Calculated properties

r2SCAN+rVV10 run on AlN:Ca,Ti (8.33 and 8.33 cat%, respectively), layered hexagonal structure with the layers fixed flat, in-plane lattice fixed to that of wurtzite (0001) at +3% biaxial strain, one Al40Ca4Ti4N48 special quasirandom structure finished: volume per cation = 20.12 Å^3, c/a ratio = 1.322, mean in-plane stress (tensile positive) = -11.9 GPa
r2SCAN+rVV10 run on tetragonal HfO2:Sr,Mo (P42/nmc, 3.12% Sr and 3.12% Mo relative to all cations), zero stress, one Hf30SrMoO64 special quasirandom structure (SQS) (remark: the tetragonal cell is distorted, and is tetragonal only on average) finished: volume per cation = 33.48 Å^3
r2SCAN+rVV10 run on anion-substituted wurtzite Al0.75Sc0.25N with 4.17 C and 4.17 O atoms per 100 anion sites, zero stress, single Al36Sc12C2N44O2 SQS, homogeneous polarization switching via the nonpolar h-BN-like phase finished: cell volume per cation at the saddle point = 21.38 Å^3, c/a ratio at the transition state = 1.282, theoretical band gap (at the transition state) = 1.94 eV
r2SCAN+rVV10 run on layered hexagonal ZnO alloyed with Be (25% of the cation sublattice), flat layers imposed, in-plane lattice fixed to that of wurtzite (0001) at -1% biaxial strain, one Zn36Be12O48 special quasirandom structure finished: volume per cation = 20.84 Å^3, c/a ratio = 1.684, mean in-plane stress (tensile positive) = -14.2 GPa
r2SCAN+rVV10 run on polar orthorhombic (Pca21) ZrO2 with Er on 6.25% of the cation sites and compensating vacancies on 1.56% of the O sites, (111) epitaxial film, +2% biaxial strain, alloy modeled by one Zr30Er2O63 SQS, polarization reversal of 32 formula units along the lowest path found without constraints (remark: 4f levels left out) finished: cell volume per cation at the saddle point = 34.78 Å^3, theoretical band gap (at the transition state) = 4.02 eV
r2SCAN+rVV10 run on polar orthorhombic (Pca21) Hf0.5Zr0.5O2 with Y on 6.25% of the cation sites and Ta on 6.25% of the cation sites, clamped to the polar phase's (001) plane at +2% biaxial strain, in its own lowest orientation, one quasi-random Hf14Zr14Y2Ta2O64 cell finished: volume per cation = 34.46 Å^3, mean in-plane stress (tensile positive) = 6.2 GPa
r2SCAN+rVV10 run on zinc blende Al0.67Sc0.33N:As with As on 8.33% of anion sites, zero stress, one Al32Sc16N44As4 special quasirandom structure (SQS) finished: volume per cation = 24.70 Å^3
r2SCAN+rVV10 run on non-polar orthorhombic (Pbcn) Hf0.75Zr0.25O2 with Sc on 12.5% of the cation sites and compensating vacancies on 3.12% of the O sites, stress-free, one quasi-random Hf21Zr7Sc4O62 cell finished: volume per cation = 36.27 Å^3